DFT results

[HSE06] WRh2Al (space group P4/mmm), (100) in-plane biaxial strain of -2%: calculated VBM–CBM gap = 0.0 eV
[r2SCAN] FeCo5Ga4 (space group P4/mmm), (100) in-plane biaxial strain of +0.8%: total magnetic moment per atom = 0.6 Bohr magnetons per atom
[PBEsol] EuZnGa2 (space group Cmcm): mean atomic volume = 19 Å³/atom
[HSE06] Sc4Bi2PSe (space group P4/mmm): elastic tensor component C33 = 175.7 GPa, elastic tensor component C44 = 36.23 GPa, Poisson's ratio from the Hill-averaged bulk and shear moduli = 0.243, vL (polycrystal) = 4.754 km s⁻¹, polycrystalline transverse sound velocity = 2.770 km s⁻¹, θD from the mean sound velocity = 320.4 K